r2SCAN+U predicts that Li2Mn3RhO8 (C2/m) has a site-projected magnetic moment of Rh of 0.03 Bohr magnetons.